DFT results

We ran HISS on V_Al near the interface of coherently strained Al0.5Ga0.5N on GaN(0001) (Al0.5Ga0.5N side of interface 2, which is the N-polar (000-1) face of GaN, 3.5 Å in, 4 N nearest neighbours) (remark: one site in one model; the defect moves or rebonds away from this site; not converged with the cell's size; a broken-symmetry spin state; the same calculation in HSE06 missed its lab check) and found that its U_eff = E(q+1) + E(q−1) − 2E(q) at q = +2 is -0.92 eV. When interstitial O near the SiO2/4H-SiC interfaces on both polar faces (0.6 Å into the amorphous SiO2 from interface 2, the C face, (000-1), of 4H-SiC against SiO2, bonded to 1 C + 2 Si at charge +2, bonded to 2 Si at charge -2) is calculated with TASK (remark: one site in one model; the same calculation in HSE06 missed its lab check), the U_eff = E(q+1) + E(q−1) − 2E(q) at q = 0 is 3.83 eV and the U_eff = E(q+1) + E(q−1) − 2E(q) at q = -1 is -0.13 eV. We ran TASK on a Ga vacancy near the interface of pseudomorphic In0.5Ga0.5As on InP(001) (8.1 Å into the In0.5Ga0.5As from interface 1, at a site bonded to 4 As) (remark: one site in one model; the defect moves or rebonds away from this site; not converged with the cell's size; a broken-symmetry spin state; the same calculation in HSE06 missed its lab check) and found that its U_eff = E(q+1) + E(q−1) − 2E(q) at q = 0 is -0.61 eV. When self-trapped holes (a peroxide at charge +2) in amorphous In-Ga-Zn oxide (In:Ga:Zn = 2:1:2) (on atoms within a few Å of an O site at the top of the valence band, originally bonded to Zn at 1.91 Å, Zn at 1.95 Å, In at 2.04 Å, Zn at 2.22 Å) is calculated with HISS (remark: a learned potential made the glass; not checked against measurements, and a related check on crystals missed; a single hole may be bound too weakly; one site in one model), the effective U parameter (correlation energy) is -0.50 eV. When an As vacancy near the interface of Al2O3 on As-terminated In0.5Ga0.5As(001) (3.8 Å into the In0.5Ga0.5As from interface 1, the upper As-terminated (001) face of In0.5Ga0.5As against Al2O3, at a site bonded to 2 Ga + 2 In) is calculated with r2SCAN (remark: one site in one model; includes a wider rearrangement of the stack; the same calculation in HSE06 missed its lab check), the U_eff = E(q+1) + E(q−1) − 2E(q) at q = +2 is -0.81 eV and the U_eff = E(q+1) + E(q−1) − 2E(q) at q = +1 is 1.26 eV. We ran HSE06 on Si substituting for Al near the a-Al2O3/a-SiO2 interface (a-Al2O3 side, 4.9 Å from interface 2, site with 5 O nearest neighbors) (remark: one site in one model; includes a wider rearrangement of the stack; not converged with the cell's size; this method missed its lab check) and found that its U_eff = E(q+1) + E(q−1) − 2E(q) at q = 0 is -0.80 eV. We ran HISS on a Ge vacancy near the interface of HfO2 on Ge(001) (7.5 Å into the Ge from interface 1, the upper (001) face of Ge against HfO2, at a site bonded to 4 Ge) (remark: one site in one model; not converged with the cell's size; an unsure charge correction; the same calculation in HSE06 missed its lab check) and found that its U_eff = E(q+1) + E(q−1) − 2E(q) at q = -3 is 0.39 eV. When interstitial O near the interface of amorphous Al2O3 on bixbyite In2O3(001) (2.7 Å into the amorphous Al2O3 from interface 2, bonded to 1 Al + 1 In + 1 O at charge +2, bonded to 2 Al + 2 In at charge -2) is calculated with HISS (remark: one site in one model; includes a wider rearrangement of the stack; the defect moves or rebonds away from this site; not converged with the cell's size; its depth differs with its charge; the same calculation in HSE06 missed its lab check), the U_eff = E(q+1) + E(q−1) − 2E(q) at q = -1 is -0.40 eV. We ran HSE06 on an interstitial H defect in the near-interface region of model 2 of the SiO2/Si(001) stack (1.2 Å into the Si from interface 1, bonded to 2 Si at charge +1, bonded to 1 O at charge -1) (remark: one site in one model; the H stays a proton, with its electrons on the stack's own atoms; this method missed its lab check) and found that its U_eff = E(q+1) + E(q−1) − 2E(q) at q = 0 is 0.27 eV. We ran HSE06 on V_O near the GeO2/Ge(111) interface (a-GeO2 side, 4.7 Å from interface 1, site with 2 Ge nearest neighbors) (remark: one site in one model; this method missed its lab check) and found that its U_eff = E(q+1) + E(q−1) − 2E(q) at q = +1 is -1.48 eV. We ran HISS on Zn substituting for Si near the a-SiO2/a-InGaZnO4 interface (a-SiO2 side, 1.1 Å from interface 1, site with 4 O nearest neighbors) (remark: one site in one model; includes a wider rearrangement of the stack; involves a charge at which the stack's own anions bond to each other; not converged with the cell's size; the same calculation in HSE06 missed its lab check) and found that its U_eff = E(q+1) + E(q−1) − 2E(q) at q = +1 is 0.52 eV, its U_eff = E(q+1) + E(q−1) − 2E(q) at q = 0 is 0.84 eV and its U_eff = E(q+1) + E(q−1) − 2E(q) at q = -1 is 0.08 eV. We ran TASK on In substituting for Hf near the a-HfO2/a-In3GaZn2O8 interface (a-In3GaZn2O8 side, 0.0 Å from interface 1, site with 6 O nearest neighbors) (remark: one site in one model; involves a charge at which the stack's own anions bond to each other; the same calculation in HSE06 missed its lab check) and found that its U_eff = E(q+1) + E(q−1) − 2E(q) at q = 0 is -0.62 eV.